DFT results

## KV<sub>2</sub>TeO<sub>8</sub> in No. 12
r2SCAN results
daylight transmission at 10 nm thickness: 94 %
width of the energy range where the principal components of Re ε differ in sign: 0.69 eV
mean imaginary part of the interband dielectric function from 800 to 2500 nm: 1.1

## Y<sub>3</sub>Ir<sub>2</sub>Zn in No. 123
r2SCAN results
average Bader volume per Y atom: 14.8 Å³
average Bader volume per Ir atom: 27.7 Å³
average Bader volume per Zn atom: 25.0 Å³

## LaZnGe in No. 187
r2SCAN results
CIELAB lightness: 69
redness (a*): 0.00
CIE 1976 b* coordinate: -5
chroma in the CIE L*a*b* colour space: 5

## double perovskite Ca<sub>2</sub>MnReO<sub>6</sub>
r2SCAN+U results
ρλ along the worst axis: 793 ×10⁻¹⁶ Ω m²
charge-current spin polarization P<sub>j</sub>: -100 %

## Ir<sub>4</sub>Zn<sub>2</sub>SnGe in No. 123
r2SCAN results
abs. cross section per particle volume (small sphere in water, 400–700 nm): 17 μm²/μm³
abs. cross section per particle volume (small sphere in water, 700–1350 nm): 7.5 μm²/μm³

## Ag<sub>2</sub>SiF<sub>7</sub> in No. 15
r2SCAN+rVV10 results
E<sub>hull</sub>: 74 meV per atom
E<sub>coh</sub>: 4.04 eV per atom
ρ: 5.22 g cm⁻³

## Cs4YI7 in C2/m
r2SCAN+rVV10 results
E<sub>hull</sub>: 66 meV per atom
E<sub>coh</sub>: 3.18 eV per atom
ρ: 4.06 g cm⁻³
formation enthalpy with spin-orbit coupling: -1.697 eV per atom

## rock-salt NbC in No. 225
r2SCAN results
Im ε<sub>inter</sub> at ħω = 0.5 eV: 19
Im ε<sub>inter</sub> at ħω = 0.75 eV: 27
Im ε<sub>inter</sub> at ħω = 1 eV: 9.7
Im ε<sub>inter</sub> at ħω = 1.25 eV: 7.3
Im ε<sub>inter</sub> at ħω = 1.5 eV: 8.2
Im ε<sub>inter</sub> at ħω = 2 eV: 9.1

## In<sub>2</sub>S<sub>3</sub> in No. 12
HSE06 results
computed smallest direct band-gap energy E<sub>g</sub>,dir: 1.86 eV
computed electronic band gap E<sub>g</sub> with SOC included: 1.80 eV
experimental value: In2S3 (β, I41/amd): band gap = 2.0 eV (direct); In2S3 (β, tetragonal, spinel type, I41/amd): smallest direct gap = 2.03 eV

## Ba<sub>2</sub>Pd<sub>4</sub>BiAs<sub>3</sub> in No. 115
r2SCAN results
Pd–As nearest-neighbor distance: 2.56 angstrom
Pd–Bi nearest-neighbor distance: 2.73 angstrom
Ba–Pd nearest-neighbor distance: 3.41 angstrom

## RbCuScSe<sub>3</sub> in No. 63
r2SCAN+rVV10 results
E<sub>F</sub>-referenced center of mass of the occupied Se 4p partial DOS: -2.19 eV

## ZrNbP in No. 62
r2SCAN results
density of states at the Fermi energy: 0.45 per eV per atom